Calculated properties

When interstitial hydrogen in low-density amorphous InGaZnO<sub>4</sub> (5.24 g/cm³) (averaged over O sites with 1 In + 2 Ga neighbours) is calculated with r²SCAN (remark: a learned potential made the glass; not checked against measurements), the relative energy with respect to the average oxygen site, charge +1 is 0.16 eV.
When H interstitial in amorphous In-Ga-Zn-O (In:Ga:Zn = 3:1:2) (averaged over O sites with 3 In + 1 Ga neighbours) is calculated with r²SCAN (remark: a learned potential made the glass; not checked against measurements), the relative energy with respect to the average oxygen site, charge +1 is 0.16 eV.
When H interstitial in amorphous In-Ga-Zn-O (In:Ga:Zn = 2:1:2) (averaged over O sites with 1 In + 2 Ga neighbours) is calculated with r²SCAN (remark: a learned potential made the glass; not checked against measurements), the relative energy with respect to the average oxygen site, charge +1 is 0.18 eV.